First-principles data

Within transition-state theory on rev-vdW-DF2//r2SCAN+rVV10, the reaction HfCl4 → HfCl3* + Cl* on amorphous Al2O3 with 7.2 F per nm² (1.11 nm² cell, gas at 10 Pa) (remark: this method missed its lab check on sticking probabilities; an unconfirmed saddle; includes a rearrangement of the surface; one patch of a glass that a learned potential made; the product can fall back, so it assumes a further step that takes 1 s; the slab has a lower form; with estimated vibrations) is found to have a log₁₀ of the net reaction rate per surface site (s⁻¹) at 150 °C, side reactions ignored of 2.1, a log₁₀ of the net reaction rate per surface site (s⁻¹) at 250 °C, side reactions ignored of -1.0, a log₁₀ of the net reaction rate per surface site (s⁻¹) at 350 °C, side reactions ignored of -3.1 and a log₁₀ of the net reaction rate per surface site (s⁻¹) at 450 °C, side reactions ignored of -4.6.
An O atom (bonded to 2 In and 1 Ga at 1.86 to 2.19 Å) in InGaZnO4 in the amorphous state (quenched sample no. 7, free of defects) was studied in r2SCAN (remark: such values missed their lab check; a learned potential made the glass), where its ¹⁷O quadrupolar coupling constant C_Q equals 4.72 MHz and its EFG asymmetry parameter η equals 0.25.
F on O's site next to Sn on Si's site in α-quartz SiO2 in P3221 (charge +1, C1 symmetry, local vibrational mode: the only one, mainly a stretch of Si-F, in a phonon gap) was studied in r2SCAN (remark: its lab check passed, but had no case like this; may lie within the host's longitudinal optical band), where its Δω_harm (²⁸Si→³⁰Si, one Si at 1.59 Å from defect F) equals -13.7 cm^-1.
Substitutional zinc complexed with iron in an interstitial position in Si (total magnetic moment 4 μB for q = 0 and 3 μB for q = -1) was studied in HISS (remark: from an extrapolated curve; such barriers missed their lab check, and real ones can be far lower), where its ΔEb for electron capture, q = 0 (classical, from potential energy curves along the configuration coordinate) equals 0.35 eV.
Within ωB97M-V//ωB97X-D3(BJ), the gas-phase dissociation ZnEt2(NH3)⁺ → ZnEt(NH3) + C2H5⁺ (remark: not checked against measurements) is found to have a dissociation energy (T = 0 K) of 3.68 eV.
An O atom (bonded to 2 In and 2 Zn; 3.73 Å from the defect) at interstitial H (charge +1; as a hydroxyl; nearest metals Zn at 2.3 Å, In at 2.6 Å, In at 2.6 Å, Zn at 2.6 Å and In at 2.9 Å) in amorphous In-Zn oxide (In:Zn = 2:1) was studied in r2SCAN (remark: not checked against measurements; a learned potential made the glass; without the cell's charged background, about 0.2 eV higher per unit of positive charge; with the core hole its sign may differ), where its initial-state chemical shift of the O 1s binding energy from its mean in the defect-free film equals -0.18 eV and its initial-state ΔBE(O 1s) vs. the same atom without the defect equals -0.06 eV.
interstitial O in amorphous In-Ga-Zn oxide (In:Ga:Zn = 5:1:3) (charge -1, with O bonded to Ga at 2.06 Å, Zn at 2.10 Å, In at 2.18 Å) was studied in r2SCAN (remark: a learned potential made the glass), where its net Bader charge of that oxygen atom equals -0.97 e.
Within HSE06, substitutional oxygen in C in Fd-3m, #227 (charge +1, spin 1/2, about C3v symmetry, nucleus: C with 3 C at 1.48 Å, with the most spin) is found to have a carbon-13 contact hyperfine coupling of 147 MHz, a ¹³C anisotropic hyperfine parameter b (A∥ = a + 2b) of 78.8 MHz, a spin density integrated over the atom's Voronoi cell of 0.674 electrons, a s-orbital spin population in the atom's PAW sphere of 0.035 electrons and a PAW-sphere p spin population of the atom of 0.431 electrons.
Within rev-vdW-DF2, Ru(acac)2(CO)2 adsorbed on Ru(0001) precovered with 1.9 acac per nm² (1.59 nm² cell, acac: acetylacetonate) is found to have a longest intra-adsorbate Ru-C bond length of 2.13 Å.
Hydrogen in an interstitial position complexed with hydrogen in an interstitial position in monoclinic HfO2 (total magnetic moment 1 μB for q = -1 and 0 μB for q = -2, metastable configuration at q = -1) was studied in HSE06 (remark: one charge is never the lowest (negative U); it has rearranged away from the named sites; the pair isn't bound at some charges; the carrier changes its orbital on the way; such barriers missed their lab check, and real ones can be far lower), where its ΔEb for electron capture, q = -1 (classical, from potential energy curves along the configuration coordinate) equals 0.14 eV and its Marcus barrier for conduction-band electron capture by the -1 charge state equals 0.18 eV.
Within rev-vdW-DF2, the splitting of surface-bound HCl into chlorine and hydrogen adatoms on the (110) face of molybdenum precovered with 10.7 oxygen atoms per square nanometer (slab area 1.12 × 10⁻¹⁴ cm² per cell) (remark: this method missed its lab check on clean surfaces' barriers; the layer rearranges into a lower form than its reference; the layer has a lower arrangement that the search missed; the saddle is mainly another motion than the bond's breaking) is found to have a reverse activation barrier from the separately adsorbed products of 2.01 eV.
The reaction InCl3(NMe3)* + 3 H* (on O) → In vacancy holding 3 H + InCl3(NMe3)(g) at a top In atom (originally bonded to 5 O) on adsorbate-free In2O3(111) (bixbyite) (periodic surface cell, 1.78 nm² in area) was studied in RPBE//r2SCAN+rVV10 (remark: not checked against measurements; a state may be metastable; the last uptake includes an O atom's return to its site), where its energy to desorb the etch product equals 0.77 eV.
the gas-phase dissociative ionization e⁻ + AlMe(tBu) → Al(tBu) + CH3⁺ + 2 e⁻ was studied in r2SCAN-D4//ωB97X-D3(BJ) (remark: not checked against measurements), where its 0 K thermochemical threshold energy equals 12.18 eV.
Within rev-vdW-DF2, Pt(CH2)(ads) → Pt(ads) + CH2(ads) on Pt(111) is found to have a length of the breaking Pt-C bond in the transition state of 2.38 Å, a TS imaginary mode frequency with a frozen slab (absolute value) of 272 cm^-1, a net adsorbate charge at the transition state from Bader analysis of -0.06 e and a ZPE correction to the forward barrier of -0.03 eV.
Within PBEsol, Dy-doped rocksalt GaN with 25% of the cation sites substituted (zero stress, one Ga36Dy12N48 special quasirandom structure (SQS)) (remark: the same calculation in r2SCAN+rVV10 missed its lab check) is found to have a relative energy (wurtzite phase = 0) of 502.8 meV per formula unit.
Within r2SCAN, the (0001) Shockley partial with b = 1/3⟨1-100⟩ and 90° character in ZnO in P63mc, #186 (slip vector 1/3⟨1-100⟩, slip plane (0001), line sense along ⟨11-20⟩, minimum-energy core found, arrayed dipoles with a core-to-core spacing of 15 Å) (remark: not checked against measurements; the cell has little or no gap, so it may not be converged) is found to have a smallest Zn-O bond distance at the O core of the dislocation of 1.84 Å and a largest Zn–O bond distance at the O core of 2.16 Å.
Within rev-vdW-DF2, the band of the rock of NH2 bonded to Al (6 modes per cell) on NH2/H-terminated AlN(10-10) (one NH2 on each surface Al, one H on each surface N) (computational cell 0.9 nm² in area) (remark: not checked against measurements) is found to have an IR intensity per cell from the dynamic dipole normal to the surface of 59 km/mol.
Within harmonic transition-state theory on rev-vdW-DF2, transfer of one I atom from adsorbed cyclo[CH(SiI3)CHCHCHCH] to the surface, giving cyclo[CH(SiI2)CHCHCHCH]*, on the silicon-terminated (111) facet of NiSi2 (remark: this method missed its lab check on barriers) is found to have a log10(kf/s⁻¹) at 200 °C of 5.8, a log10(kf/s⁻¹) at 300 °C of 7.1, a log10(kf/s⁻¹) at 400 °C of 8.0, a log10 of the reverse rate coefficient in s⁻¹ per surface site at 300 °C, for unit coverages of the reacting species of -1.6 and a log10 of the reaction probability per gas-surface collision at 300 °C of 0.0.
The reaction Si-Si + HCl → Si-Cl + H-Si of one molecule with one Si-Si bond in hydrogenated a-SiC containing 42 atom % H (Si40C44H60 supercell) (at one 2.39 Å bond picked as typical, with the attacked Si bonded to 2 C and 2 Si, and the leaving Si to 1 H, 2 C and 1 Si at angles of 98°, 116° and 116° to the bond) was studied in r2SCAN on r2SCAN+rVV10 geometries (remark: the same calculation in r2SCAN+rVV10 missed its lab check on reaction energies; the glass is a bond-switching model), where its E(product) − E(empty glass) − E(free molecule) equals -0.31 eV.
Within r2SCAN+rVV10, PCl3 adsorbed on Si0.5Ge0.5(100)-(2×1), with one H on each dimer atom (coverage 0.82 per nm², intact) (remark: one random arrangement of the alloy) is found to have a net Bader charge of the adsorbate of -0.03 e and an adsorbate-induced shift of the vacuum level of 0.16 eV.
Within r2SCAN+rVV10, a free-standing (100) film of 3 cation layers cut from monoclinic (P21/c) Hf0.5Zr0.5O2 (Hf and Zr in alternate planes, bare) (remark: not checked against measurements; it may have no barrier to the lower form; only metastable) is found to have a surface energy (mean of both faces) of 2.42 J m⁻², a ΔE vs. bulk monoclinic (P21/c) of 1380.3 meV per cation, an energy relative to the most stable structure found for this film of 346 meV per cation and a magnitude of the vacuum-level offset between the two faces of 1.15 eV.
Within PBEsol, wz-AlN:Mg,Hf with 8.33% Mg and 8.33% Hf as percentages of all cation sites ((0001) layer biaxially strained by -3%, one Al40Mg4Hf4N48 quasirandom cell, no configurational averaging) (remark: not checked against measurements) is found to have a κ⊥ (static, perpendicular to c, fixed strain) of 8.56 and an ε33^S (static) of 10.65.
Within scalar-relativistic CCSD(T), an isolated neutral I–Hf atom pair (most stable electronic state found within the spin-unrestricted approach) (remark: unlike r2SCAN's) is found to have a net number of unpaired spins at a separation of 1.6 Å of 1.
Within LAK on r2SCAN geometries, an O atom (bonded to 3 In and 1 Ga; 2.89 Å from the defect) at an O vacancy holding one H (charge -1; as H on metal; the missing O was bonded to 2 In and 1 Ga; nearest metals In at 1.8 Å, In at 2.2 Å, Ga at 2.9 Å, Ga at 3.2 Å and Ga at 3.2 Å) in non-crystalline In-Ga oxide of metal composition In:Ga = 2:1 (remark: such values missed their lab check; a learned potential made the glass; it may ionize in a larger cell; metals trap two of the electrons, and in HSE06 such forms are almost never as stable as charge +1) is found to have a ¹⁷O quadrupolar coupling constant C_Q of -3.50 MHz.
SiC in P63mc, #186 (4H phase, sheared along [-12-10] on (10-10), remaining stresses zero) was studied in r2SCAN, where its strain energy at 1.4% shear strain equals 1.3 meV per atom, its strain energy at 3.5% shear strain equals 8.2 meV per atom, its strain energy at 7% shear strain equals 32.7 meV per atom, its strain energy at 10.5% shear strain equals 72.4 meV per atom, its strain energy at 14% shear strain equals 126.1 meV per atom and its strain energy at 17.5% shear strain equals 192.1 meV per atom.
Within r2SCAN+rVV10//rev-vdW-DF2, RuH(PF3)4* → RuH(PF3)3* + PF3* on Al-terminated RuAl(100) (remark: this method puts whole depositions too far uphill; an adsorbate has partly split) is found to have a surface reaction energy ΔE, each adsorbate in its own cell of -1.90 eV.
An O atom (neighbours Ga at 1.87 Å (which has 4 O), Ga at 1.90 Å (4 O), Ga at 1.92 Å (4 O); 2.81 Å from the defect) at an O vacancy (charge 0; the missing O was bonded to 3 Ga; nearest metals Ga at 1.5 Å, Ga at 1.6 Å, Ga at 2.2 Å, Ga at 3.4 Å and Ga at 3.5 Å) in Ga2O3 in the amorphous state (1 eV line broadening, absolute energy scale set by the measured peak of ZnO) was studied in LAK with a full core hole on r2SCAN geometries (remark: not checked against measurements; a learned potential made the glass), where its O K-edge absorption cross section at the 1st of 2 peaks equals 1.55 Mb and its O K-edge XANES peak height (absolute cross section, 2nd of 2 peaks) equals 0.92 Mb.
Within HSE06-D3(BJ), the band of the umbrella of CH3 bonded to Si (2 modes per cell) at the reacting site after the step N-H* + SiMe3Cl → N-SiMe2Cl* + CH4 on (0001)-oriented β-Si3N4 with 6.0 NH2 and 6.0 NH surface species per nm² (computational cell 1.5 nm² in area) (remark: such values missed their lab check in r2SCAN+rVV10; the product may have lower forms) is found to have an intensity-weighted mean harmonic frequency of 1272 cm^-1.
Within scalar-relativistic Hartree-Fock, an isolated neutral V–Ga atom pair (lowest state identified, atoms colliding head-on, vs. initial relative kinetic energy) (remark: not checked against measurements) is found to have a classical turning point at 1000 eV of 0.528 Å and a classical turning point at 3000 eV of 0.3699 Å.
Within r2SCAN, an O atom (neighbours Zn at 1.88 Å (which has 3 O), In at 2.16 Å (5 O), In at 2.23 Å (6 O), In at 2.51 Å (6 O); 2.62 Å from the defect) at an O vacancy (charge +2; the missing O was bonded to 2 In and 2 Zn; nearest metals In at 2.2 Å, Zn at 2.3 Å, Zn at 2.4 Å, In at 2.6 Å and Zn at 3.4 Å) in non-crystalline In-Zn oxide of metal composition In:Zn = 1:2 (remark: such values missed their lab check; a learned potential made the glass; includes a lasting rearrangement of the glass; the sign means little, as η is near 1) is found to have a ¹⁷O quadrupolar coupling constant C_Q of 1.49 MHz and an EFG asymmetry parameter η of 0.96.
An O atom (neighbours In at 2.15 Å (which has 6 O), In at 2.19 Å (6 O), In at 2.25 Å (6 O), In at 2.27 Å (6 O)) in amorphous In-Ga-Zn oxide (In:Ga:Zn = 2:1:1) (defect-free, quenched sample 3) was studied in LAK ΔSCF on r2SCAN geometries (remark: not checked against measurements; a learned potential made the glass), where its O 1s core-level binding energy shift relative to the O average in the defect-free film equals -0.30 eV.
Within r2SCAN-D4/SMD//B3LYP-D4 with no outer waters and a literature proton hydration energy, the aqueous half-reaction [CeF2(H2O)6]²⁺ + e⁻ ⇌ [CeF2(H2O)6]⁺ (remark: the same calculation in ωB97M-V/SMD missed its lab check; the method's mean absolute error on like measurements is 0.26 V; Ce's f orbital was held fixed, which can move it by several kJ/mol) is found to have an E° vs SHE of 0.59 V.